First-principles data

Mn2Zn [I4/mmm, No. 139] was studied in DFT (r2SCAN), where its interband ε_2 at 3 eV equals 11 and its interband ε_2 at 5 eV equals 8.1. SrCa2Ga2Si2 [Immm] was studied in DFT (r2SCAN), where its interband ε_2 at 0.5 eV equals 6.2, its interband ε_2 at 0.75 eV equals 8.3, its interband ε_2 at 1 eV equals 9.7, its interband ε_2 at 1.25 eV equals 10, its interband ε_2 at 1.5 eV equals 7.9 and its interband ε_2 at 2 eV equals 13. Within DFT (r2SCAN), Sc5Rh2PdIn2 [P4/mbm] is found to have an interband ε_2 at 0.5 eV of 79, an interband ε_2 at 0.75 eV of 60, an interband ε_2 at 1 eV of 41, an interband ε_2 at 1.25 eV of 27, an interband ε_2 at 1.5 eV of 19 and an interband ε_2 at 2 eV of 19. Within DFT (r2SCAN), Sc2N [R-3m, No. 166] is found to have an interband ε_2 at 3 eV of 5.5 and an interband ε_2 at 5 eV of 6.6. Ca3Cu2Ga9 [Immm, No. 71] was studied in DFT (r2SCAN), where its interband ε_2 at 3 eV equals 18 and its interband ε_2 at 5 eV equals 5.9. CsCl-type MnRh was studied in DFT (r2SCAN), where its interband ε_2 at 0.5 eV equals 87, its interband ε_2 at 0.75 eV equals 51, its interband ε_2 at 1 eV equals 44, its interband ε_2 at 1.25 eV equals 31, its interband ε_2 at 1.5 eV equals 29 and its interband ε_2 at 2 eV equals 26. Within r2SCAN+rVV10, AuAsTe [Ima2, No. 46] is found to have an interband ε_2 at 3 eV of 16 and an interband ε_2 at 5 eV of 7.1. Ho3Ir2Ge3 [Cmcm, No. 63] was studied in DFT (r2SCAN), where its interband ε_2 at 3 eV equals 14 and its interband ε_2 at 5 eV equals 9.2. Within DFT (r2SCAN), Sr2RhPdIn4 [Amm2, No. 38] is found to have an interband ε_2 at 3 eV of 11 and an interband ε_2 at 5 eV of 4.3. Sc3Pt4 [R-3, No. 148] was studied in DFT (r2SCAN), where its interband ε_2 at 0.5 eV equals 104, its interband ε_2 at 0.75 eV equals 68, its interband ε_2 at 1 eV equals 49, its interband ε_2 at 1.25 eV equals 34, its interband ε_2 at 1.5 eV equals 23 and its interband ε_2 at 2 eV equals 19. Within DFT (r2SCAN), Hf2NiSi [P2_1/m, No. 11] is found to have an interband ε_2 at 0.5 eV of 84, an interband ε_2 at 0.75 eV of 55, an interband ε_2 at 1 eV of 30, an interband ε_2 at 1.25 eV of 20, an interband ε_2 at 1.5 eV of 19 and an interband ε_2 at 2 eV of 13. CoNiP [Pnma] was studied in DFT (r2SCAN), where its interband ε_2 at 3 eV equals 13 and its interband ε_2 at 5 eV equals 7.4. Within DFT (r2SCAN), RhPtGa2 [P4/mmm] is found to have an interband ε_2 at 3 eV of 13 and an interband ε_2 at 5 eV of 7.5. Zr5Ga2Se2 [Cmce, No. 64] was studied in DFT (r2SCAN), where its interband ε_2 at 0.5 eV equals 74, its interband ε_2 at 0.75 eV equals 46, its interband ε_2 at 1 eV equals 34, its interband ε_2 at 1.25 eV equals 26, its interband ε_2 at 1.5 eV equals 21 and its interband ε_2 at 2 eV equals 16. Ag8Ga6Sn [R-3] was studied in DFT (r2SCAN), where its interband ε_2 at 0.5 eV equals 152, its interband ε_2 at 0.75 eV equals 88, its interband ε_2 at 1 eV equals 59, its interband ε_2 at 1.25 eV equals 42, its interband ε_2 at 1.5 eV equals 32 and its interband ε_2 at 2 eV equals 19. Within DFT (r2SCAN), Ti3RuRh2 [P4/mmm, No. 123] is found to have an interband ε_2 at 0.5 eV of 59, an interband ε_2 at 0.75 eV of 30, an interband ε_2 at 1 eV of 21, an interband ε_2 at 1.25 eV of 20, an interband ε_2 at 1.5 eV of 19 and an interband ε_2 at 2 eV of 18.